{"compound": "Cu2RhSeS2", "space_group": "No. 12", "method": "r²SCAN", "average volume per atom [Å³/atom]": 18.0}
{"compound": "Ti3CuC", "space_group": "No. 221", "method": "r²SCAN", "average QTAIM atomic volume of Ti [Å^3]": 10.9, "average QTAIM atomic volume of Cu [Å^3]": 23.6, "average QTAIM atomic volume of C [Å^3]": 13.6}